compound & functional & volume [Å³/atom] \\
\hline
zinc-blende SiGe & DFT-PBE & 22.0 \\